DFT results

Hdmap adsorbed on Al/Cu-terminated θ-CuAl2(101), Hdmap: 1-dimethylamino-2-propanol; rev-vdW-DF2; shortest bond from adsorbate O to surface Al 2.02 Å; shortest bond from adsorbate N to surface Al 2.20 Å; longest C-C bond length within the adsorbate 1.52 Å; C-O bond length within the adsorbate 1.46 Å; C-N bond length within the adsorbate 1.48 Å
bare Au(111) substrate, ordered monolayer of the alcohol C4H10O (R-OH → RO* + ½ H2, R = butyl); r²SCAN+rVV10 on rev-vdW-DF2 geometries (remark: not checked against measurements; without the herringbone reconstruction; a small difference, which magnifies errors); reaction energy per added molecule (on going from 3.92 to 4.58 per nm², negative if favourable) 0.5 eV; reaction energy per added molecule (on going from 4.58 to 5.49 per nm², negative if favourable) 0.7 eV
otherwise hydrogen-saturated 2×1 silicon (001) surface, band of the rock of SiH2 bonded to Cl and Si (mixed with the motion of the slab's own bonds; one mode per cell) at the reacting site after the step SiH2Cl2(g) → SiH2Cl* + Cl* (at the two atoms of one dimer (bare Si and bare Si)), 2.4 nm² surface cell; r²SCAN+rVV10 (remark: not checked against measurements; the product may have lower forms); infrared intensity (per cell, field normal to the surface) 0.6 km/mol
amorphous In-Zn-O with In:Zn = 1:1, Zn atom (bonded to 4 O; 2.49 Å from the defect) at interstitial H (charge +1; as a hydroxyl; nearest metals Zn at 2.5 Å, Zn at 2.5 Å, In at 2.7 Å, In at 3.0 Å and In at 3.0 Å); HSE06 on r²SCAN geometries (remark: such values missed their lab check; a learned potential made the glass); quadrupole coupling C_Q of ⁶⁷Zn -16.5 MHz
Cl on O's site in amorphous Ga-Zn oxide (Ga:Zn = 2:1), at an O site originally bonded to Ga at 1.83 Å, Ga at 1.84 Å, Zn at 2.02 Å; DFT-HSE06 (remark: a learned potential made the glass; not checked against measurements; one site in one model; one of its charges may have a lower form; includes a lasting rearrangement of the glass); transition level below conduction band (+1/-1) -0.16 eV
subsurface interstitial O under the Si-terminated ZrSi2(021) surface, axes c < a < b, 1.6 O atoms/nm², most stable site up to 2.58 Å deep; rev-vdW-DF2 (remark: this method missed its lab check on pure metals); absorption energy (O taken from gaseous H2O minus H2, negative if exothermic) 0.30 eV; energy relative to O on the surface 1.84 eV
SF6 adsorbed on fluorinated bixbyite Y2O3(111), with 3.1 bridging F per nm², coverage 0.52 per nm², intact; ωB97M-V//r²SCAN+rVV10 (remark: not checked against measurements); adsorption energy (negative if bound) -0.48 eV
unsupported (001) nanosheet comprising 6 cationic layers of orthorhombic Pca21-ZrO2, polar axis along c, 1×2 supercell (53 Å²) with 2 OH⁻ adsorbed on the positive surface and 2 H⁺ on the negative surface, 2 La substituting for Zr and 1 oxygen vacancy, dopants in the outermost cation layer of the positive polar surface; r²SCAN+rVV10 (remark: not checked against measurements; sensitive to the arrangement of H); change on doping in the vacuum-level step (polarization's positive face minus polarization's negative face) -0.32 eV
CH3CH(CH3)NH2* on Al/Cu-terminated η2-CuAl(001), Miller indices in the b < c < a setting; RPBE//rev-vdW-DF2 (remark: the same calculation in rev-vdW-DF2 missed its lab check); adsorption energy (negative if bound) -0.70 eV; formation energy (against CH4(g), NH3(g) and H2(g)) 1.86 eV
wurtzite AlN [P63mc], Zn on Al's site next to interstitial H, net spin 1 μB at charge +1 and 0 μB at charge 0; r²SCAN + one-dimensional multiphonon theory with HSE06 coupling (remark: one charge would lose its carrier to a band; other routes probably dominate; such values missed their lab check badly, and real capture can be far faster); direct multiphonon capture cross-section at 300 K (hole capture at charge 0) 9.9e-21 cm²
SiMe4 adsorbed on α-cristobalite SiO2(101) with 4.9 F per nm², coverage 0.61 per nm², intact; rev-vdW-DF2//r²SCAN+rVV10 (remark: not checked against measurements); adsorption energy (negative if bound) -0.30 eV
the aqueous conversion of [Ce(CHO2)(H2O)7]²⁺ (dodecahedral, doublet, ligand bound by 1 carboxyl O) to [Ce(CHO2)(H2O)8]²⁺ (tricapped trigonal prismatic, doublet, ligand bound by 1 carboxyl O), balanced by liquid water; ligand, in any protonation state: formate; PBE0-D3(BJ)/SMD//B3LYP-D4 with no outer waters (remark: not checked against measurements); standard Gibbs energy change at 25 °C 7.2 kJ/mol
Y-doped wurtzite AlN with Y on 8.33% of cation sites, (0001) film under +2% biaxial strain, one quasirandom Al44Y4N48 supercell, lowest of the unconstrained polarization-reversal paths found, 48 f.u. reversed; r²SCAN+rVV10 (remark: not checked against measurements); switching barrier 65.1 meV per formula unit
Ru segregant at the N-terminated Ir(111)/WC-type TaN(0001) coincidence interface, Γ = 1/1.02 atoms/nm², 16:13 interface supercell, twisted by 13.9°, TaN lattice strained 2.7% and 2.7%; RPBE (remark: the same calculation in r2SCAN missed its lab check; an idealized interface, with no sites tried inside the TaN; the fracture surfaces are metastable); Rice-Wang change in the work of separation per solute atom (negative if embrittling) (solute on the Ir fracture surface) -0.01 eV
tetragonal SrTiO3 [I4/mcm, No. 140], Ni_Ti, charge -1, spin 1/2, about C1 symmetry, nucleus: Ni with 6 O at 1.90 to 2.06 Å, part of the defect and with the most spin; DFT-HSE06 (remark: transition-metal guests' couplings missed their lab check; much of the isotropic part may be the PAW potential's error; some of the distortion may be the host's own; the orbital term is left out, and may be large); isotropic ⁶¹Ni hyperfine coupling a 50.4 MHz
Ge, Cr_Ge, lattice fixed at experiment, 0 charge state, S = 1, symmetry close to Td; PBEsol on HSE06 geometries (remark: may be spin-contaminated); net spin on all the Cr atoms 2.94 electrons; net spin on all the Ge atoms -0.94 electrons
RuSi [Pm-3m, No. 221], shear plane (110), shear direction [001], isotropic tension held at 2 GPa, remaining stresses relaxed, with the hydrostatically expanded crystal as the stress and strain reference; DFT-r2SCAN (remark: past the first instability in r2SCAN); stiffness of the softest long-wavelength acoustic wave (at 14% shear strain) 60.1 GPa; stiffness of the softest long-wavelength acoustic wave (at 21% shear strain) 29.6 GPa
GaP, Sb_Ga, μ_tot(q = 0) = 0 μB, μ_tot(q = -1) = 1 μB; DD-r²SCAN + one-dimensional multiphonon theory with HSE06 coupling (remark: from an extrapolated curve; such values missed their lab check badly, and real capture can be far faster); direct multiphonon capture cross-section at 300 K (electron capture at charge 0) 8.3e-15 cm²
aminated (001)-oriented monoclinic HfO2 with surface densities of 3.8 nm⁻² for bridging NH2 and 3.8 nm⁻² for bridging OH, F atom (in F5Mo; bonded to Mo; F-Mo 1.87 Å) of reacted MoF6 (split into F5Mo (on O) and F (on Hf)), adsorption density 0.95 nm⁻²; r²SCAN ΔSCF on r²SCAN+rVV10 geometries (remark: not checked against measurements; the surface is metastable, as it has a lower form; other products may be lower; less sure, as electrons probably drifted into a level that the hole pulls down); core-level F 1s binding-energy shift (relative to F bonded to Mo in gaseous MoF6) -4.52 eV; final-state (screening) part of the F 1s shift (relative to F bonded to Mo in gaseous MoF6) -1.29 eV
Si2H6* → SiH3SiH2* + H* on O-precovered, Si-terminated Mo3Si(110) (17.0 O/nm²), supercell area of 1.35 nm²; harmonic transition-state theory on r²SCAN+rVV10//rev-vdW-DF2 (remark: the same calculation in rev-vdW-DF2 missed its lab check on clean surfaces' barriers; the surface itself rearranges; the layer rearranges into a lower form than its reference; it may split as it lands; the layer has a lower arrangement that the search missed; the barrier may be too high, as the path starts above the reactants' lowest state; counts from the reactant's rearranged layer; the top may be too high, as its layer is in a higher form than the reactant's; the search may have missed a lower arrangement of the layer; may include a further rebuilding of the surface); log10 of the forward rate constant in s⁻¹ (200 °C) -36.0; log10 of the forward rate constant in s⁻¹ (300 °C) -27.5; log10 of the forward rate constant in s⁻¹ (400 °C) -21.6
CF2C(O)O adsorbed on Ir(111) already carrying 5.8 O adatoms per square nanometre, supercell area of 1.03 nm²; rev-vdW-DF2; net Bader charge on the adsorbate -0.72 e; work function change on adsorption 0.23 eV; highest harmonic wavenumber of the adsorbate 1356 cm-1
initially bare rutile GeO2(110), after replacing 5.6 O per nm² by 2 F each, reaction O(surface) + 2 HF(g) → 2 F(surface) + H2O(g), 1.07 nm² cell; HSE06//r²SCAN+rVV10 (remark: not checked against measurements; sensitive to the slab's thickness); mean reaction energy (from zero up to this coverage) -0.96 eV; mean reaction energy (from 3.7 per nm² up to this coverage) -0.57 eV
amorphous In2O3 (a-In2O3), O atom (bonded to 4 In; 3.16 Å from the defect) at interstitial H (charge -1; as H on metal; nearest metals In at 1.9 Å, In at 2.7 Å, In at 2.9 Å, In at 3.1 Å and In at 3.2 Å); HSE06 on r²SCAN geometries (remark: such values missed their lab check; a learned potential made the glass; usually not the lowest form at this charge); quadrupole coupling C_Q of ¹⁷O 2.22 MHz
amorphous In-Zn-O with In:Zn = 1:2, O atom (bonded to 2 In and 2 Zn; 2.94 Å from the defect) at an O vacancy (charge +2; the missing O was bonded to 2 In and 2 Zn; nearest metals Zn at 2.2 Å, In at 2.5 Å, Zn at 2.6 Å, In at 2.6 Å and Zn at 3.3 Å); DFT-r2SCAN (remark: such values missed their lab check; a learned potential made the glass); quadrupole coupling C_Q of ¹⁷O -2.47 MHz; field-gradient asymmetry η 0.89